Calculated properties

With r²SCAN, we obtain for the Hf$_{\mathrm{Al}}$–Hf$_{\mathrm{Al}}$ complex in rhombohedral perovskite lanthanum aluminate (remark: the host may rearrange around Hf_Al–Hf_Al(-1); the host may rearrange around Hf_Al–Hf_Al(-2); at or just beyond a band edge in HSE06) a (-1/-2) charge transition level above the VBM of 4.67 eV. Calculations on the point defect Mn$_{\mathrm{In}}$ in h-yttrium indium oxide with r2SCAN with HSE06 band edges (remark: further charges may be stable) yield a (+2/+1) charge transition level above the VBM of 0.87 eV, a (+2/+1) charge transition level below the CBM of 2.70 eV, a (+1/0) charge transition level above the VBM of 1.43 eV, a (+1/0) charge transition level below the CBM of 2.14 eV and a (0/-1) charge transition level below the CBM of 0.17 eV. Calculations on Co on C's site in Si2(CN2)N2 (space group Aea2) with r2SCAN with HSE06 band edges yield a (0/-1) charge transition level above the VBM of 3.11 eV, a (0/-1) charge transition level below the CBM of 2.66 eV, a (-1/-2) charge transition level above the VBM of 3.77 eV, a (-1/-2) charge transition level below the CBM of 2.00 eV, a (-2/-3) charge transition level above the VBM of 4.90 eV and a (-2/-3) charge transition level below the CBM of 0.87 eV. Calculations on the point defect W$_{\mathrm{Nb}}$ in double perovskite strontium aluminum niobate with r2SCAN with HSE06 band edges (remark: further charges may be stable) yield a (+1/0) charge transition level above the VBM of 3.78 eV, a (+1/0) charge transition level below the CBM of 0.74 eV, a (0/-1) charge transition level above the VBM of 4.18 eV and a (0/-1) charge transition level below the CBM of 0.33 eV.